Cu₂GeHgS₂Te₂ (Fmm2), Zn substituting for Cu, 1 in 8 by r²SCAN+SOC => near-Fermi-level density of states (DOS, window half-width ≈ 0.4 eV) 0.148 states/eV per atom
CGa₂Ti₆ (P4/mmm), neutral C self-interstitial, 36-atom cell by OFR2 => near-Fermi-level density of states (DOS, window half-width ≈ 0.4 eV) 0.872 states/eV per atom
Mn₃Nb₂Rh (P6₃/mmc), Ru substituting for Rh, 1 in 6 by r²SCAN+SOC => near-Fermi-level density of states (DOS, window half-width ≈ 0.4 eV) 1.040 states/eV per atom
BiO₄Pd₂ (P1̄), Pb substituting for Bi, 1 in 4 by v2-sregTM => near-Fermi-level density of states (DOS, window half-width ≈ 0.4 eV) 0.151 states/eV per atom
Cr₃N₂ (R3̄c), neutral Cr vacancy, 40-atom cell by PBEsol (remark: doubtful) => near-Fermi-level density of states (DOS, window half-width ≈ 0.4 eV) 0.943 states/eV per atom, spin polarisation of the electronic states near the Fermi level 0.72 %, total spin moment ms of the cell 1.564 Bohr magnetons, largest local magnetic moment (spin contribution) 0.682 Bohr magnetons
CaIrGa6 (P4/mmm) by HSE06 => near-Fermi-level density of states (DOS, window half-width ≈ 0.4 eV) 0.263 states/eV per atom
In₂Ti₅ (C2/m), Cd substituting for In, 1 in 8 by r²SCAN+D3(BJ)+SOC => near-Fermi-level density of states (DOS, window half-width ≈ 0.4 eV) 1.047 states/eV per atom
AsS₂SeSn₄ (P2/m), neutral antisite S on the As sublattice, 32-atom cell by r²SCAN => near-Fermi-level density of states (DOS, window half-width ≈ 0.4 eV) 0.284 states/eV per atom
B2 NiAl (Pm-3m), Ag substituting for Ni, 1 in 16 by AM05 => near-Fermi-level density of states (DOS, window half-width ≈ 0.4 eV) 0.420 states/eV per atom
Fe5Sb2As2 (Imm2) by r²SCAN+rVV10 => near-Fermi-level density of states (DOS, window half-width ≈ 0.4 eV) 0.578 states/eV per atom, spin polarisation of the electronic states near the Fermi level -29.98 %, largest local magnetic moment (spin contribution) 2.886 Bohr magnetons
Pd₆PtRh (P4/mmm), Ag substituting for Pd (next to 8 Pd, 2 Pt and 2 Rh), 1 in 24 by HISS => near-Fermi-level density of states (DOS, window half-width ≈ 0.4 eV) 0.869 states/eV per atom
Al₄Cu₂Ir₂Ru (C2) by OFR2 => near-Fermi-level density of states (DOS, window half-width ≈ 0.4 eV) 0.648 states/eV per atom
Ge₆PbSi₅ (P3m1), neutral Ge vacancy (site 2 of 6), 36-atom cell by TM => near-Fermi-level density of states (DOS, window half-width ≈ 0.4 eV) 0.178 states/eV per atom
CoNi₆Pt₇ (C2/m), Pd substituting for Pt (site 1 of 4), 1 in 21 by PBEsol => near-Fermi-level density of states (DOS, window half-width ≈ 0.4 eV) 1.421 states/eV per atom, spin polarisation of the electronic states near the Fermi level -37.77 %, total spin moment ms of the cell 25.32 Bohr magnetons, largest local magnetic moment (spin contribution) 1.978 Bohr magnetons
Bi₂InTi₅ (I4/mcm) by OFR2 => near-Fermi-level density of states (DOS, window half-width ≈ 0.4 eV) 0.987 states/eV per atom
NiSn₂Sr (P2₁/m) by optB86b-vdW => near-Fermi-level density of states (DOS, window half-width ≈ 0.4 eV) 0.505 states/eV per atom